PBE0-D3(BJ) predicts that gaseous TeI (remark: spin-orbit coupling is treated only roughly) has a Te-L bond length (L bound through I) of 2.644 Å, an IAO net atomic charge on the central tellurium atom of 0.04 e and an atoms-in-molecules (AIM) charge of the central Te atom of 0.16 e. ωB97X-D3(BJ) predicts that gaseous TeI2⁺ (doublet, cation of: tellurium diiodide) has a r(Te-I) (center to ligand) of 2.573 Å and an angle subtended at Te by two I atoms of 102 deg.